DFT results

[HSE06] 4H-silicon carbide, V_{C}–B_{C}, on the quasi-cubic site of C and the quasi-cubic site of C, net spin 1 μB at charge 0 and 0 μB at charge -1 (remark: such barriers missed their lab check, and real ones can be far lower): classical electron-capture energy barrier from the crossing of the configuration-coordinate curves, initial charge 0 = 0.10 eV, Marcus barrier height for electron trapping at the defect with charge 0 = 0.08 eV, Marcus barrier for hole capture in charge state -1 = 0.61 eV